DFT results

[Ca(H2O)8]²⁺ + C4H4O6²⁻ = [Ca(C4H4O6)(H2O)5] + 3 H2O (aqueous), ligand, in any protonation state: L-tartrate / r2SCAN-D4/SMD//B3LYP-D4 with 12 explicit outer waters (remark: the same calculation in ωB97M-V/SMD missed its lab check; the method's mean absolute error on like measurements is 1.9 log units) / log10 of the binding constant at 25 °C 7.6
binding of F⁻ to [FeF3(H2O)3] in water to give [FeF4(H2O)2]⁻ and H2O / r2SCAN-D4/SMD//B3LYP-D4 with no outer waters (remark: the same calculation in ωB97M-V/SMD missed its lab check; the method's mean absolute error on like measurements is 8.8 log units) / log10 of the binding constant at 25 °C 16.5
reaction [Cr(H2O)6]³⁺ + C3H3N2⁻ ⇌ [Cr(C3H4N2)(OH)(H2O)4]²⁺ + H2O in aqueous solution, ligand, in any protonation state: imidazole / ωB97M-V/C-PCM//B3LYP-D4 with no outer waters (remark: the same calculation in ωB97M-V/SMD missed its lab check) / log10 of the binding constant at 25 °C 37.6
aqueous equilibrium [Zr(H2O)8]⁴⁺ + F⁻ ⇌ [ZrF(H2O)7]³⁺ + H2O / DLPNO-CCSD(T)/CBS//B3LYP-D4 plus ωB97M-V/SMD solvation with no outer waters (remark: the same calculation in ωB97M-V/SMD missed its lab check; the method's mean absolute error on like measurements is 9.5 log units) / log10 of the binding constant at 25 °C 30.2
HS⁻ binding to [Cu(H2O)4]⁺ in water to give [Cu(HS)(H2O)] with release of 3 H2O, ligand, in any protonation state: sulfide / LC-ωPBE-D3(BJ)/SMD//B3LYP-D4 with no outer waters (remark: the same calculation in ωB97M-V/SMD missed its lab check; the method's mean absolute error on like measurements is 8.8 log units) / log10 of the binding constant at 25 °C 21.9
aqueous ligand exchange [Ru(H2O)6]³⁺ + C4H4O6²⁻ → [Ru(C4H4O6)(H2O)4]⁺ + 2 H2O, ligand, in any protonation state: L-tartrate / ωB97M-V/SMD//B3LYP-D4 with no outer waters (remark: this method missed its lab check; the method's mean absolute error on like measurements is 8.1 log units) / log10 of the binding constant at 25 °C 24.3 / standard Gibbs energy of reaction at 25 °C -138.5 kJ/mol
reaction [PbCl(H2O)3]⁺ + Cl⁻ ⇌ [PbCl2(H2O)] + 2 H2O in aqueous solution / PBE0-D3(BJ)/SMD//B3LYP-D4 with no outer waters (remark: the same calculation in ωB97M-V/SMD missed its lab check; the method's mean absolute error on like measurements is 8.8 log units) / log10 of the binding constant at 25 °C 9.8
the aqueous equilibrium [La(H2O)9]³⁺ + NH2OH ⇌ [La(NH2OH)(H2O)7]³⁺ + 2 H2O, ligand, in any protonation state: hydroxylamine / ωB97M-V/SMD//B3LYP-D4 with 12 explicit outer waters (remark: this method missed its lab check; the method's mean absolute error on like measurements is 1.8 log units) / log10 of the binding constant at 25 °C 1.6 / standard Gibbs energy of reaction at 25 °C -9.3 kJ/mol
[Ru(C2O4)(H2O)4]⁺(aq) + C2O4²⁻(aq) ⇌ [Ru(C2O4)2(H2O)2]⁻(aq) + 2 H2O, ligand, in any protonation state: oxalate / ωB97M-V/C-PCM//B3LYP-D4 with no outer waters (remark: the same calculation in ωB97M-V/SMD missed its lab check) / log10 of the binding constant at 25 °C 29.7
aqueous equilibrium [Y(H2O)8]³⁺ + C2H4O7P2⁴⁻ ⇌ [Y(C2H5O7P2)(OH)(H2O)6]⁻ + H2O, ligand, in any protonation state: 1-hydroxyethane-1,1-diphosphonate / LC-ωPBE-D3(BJ)/SMD//B3LYP-D4 with no outer waters (remark: the same calculation in ωB97M-V/SMD missed its lab check; the method's mean absolute error on like measurements is 8.8 log units) / log10 of the binding constant at 25 °C 27.6
binding of F⁻ to [MoF4(H2O)2] in water to give [MoF5(H2O)]⁻ and H2O / PBE0-D3(BJ)/SMD//B3LYP-D4 with no outer waters (remark: the same calculation in ωB97M-V/SMD missed its lab check; the method's mean absolute error on like measurements is 8.8 log units; a structure keeps a stray imaginary mode) / log10 of the binding constant at 25 °C 18.7
the aqueous equilibrium [Cu(H2O)4]⁺ + C2H4NO2⁻ ⇌ [Cu(C2H4NO2)(H2O)] + 3 H2O, ligand, in any protonation state: glycinate / r2SCAN-D4/SMD//B3LYP-D4 with 12 explicit outer waters (remark: the same calculation in ωB97M-V/SMD missed its lab check; the method's mean absolute error on like measurements is 1.9 log units) / log10 of the binding constant at 25 °C 7.0
aqueous complexation reaction [Mn(H2O)6]3+ + NH3 = [Mn(NH3)(H2O)5]3+ + H2O / ωB97M-V/SMD//B3LYP-D4 with no outer waters (remark: this method missed its lab check; the method's mean absolute error on like measurements is 8.1 log units) / log10 of the binding constant at 25 °C 11.0 / standard Gibbs energy of reaction at 25 °C -62.8 kJ/mol
formation of [Ni(NH3)4(H2O)2]²⁺ from [Ni(NH3)3(H2O)3]²⁺ and NH3 in aqueous solution with release of H2O / PBE0-D3(BJ)/SMD//B3LYP-D4 with no outer waters (remark: the same calculation in ωB97M-V/SMD missed its lab check; the method's mean absolute error on like measurements is 8.8 log units) / log10 of the binding constant at 25 °C 4.4
the aqueous equilibrium [Zn(H2O)6]²⁺ + CH2N5⁻ ⇌ [Zn(CH2N5)(H2O)5]⁺ + H2O, ligand, in any protonation state: 5-aminotetrazolate / PBE0-D3(BJ)/SMD//B3LYP-D4 with no outer waters (remark: the same calculation in ωB97M-V/SMD missed its lab check; the method's mean absolute error on like measurements is 8.8 log units) / log10 of the binding constant at 25 °C 5.8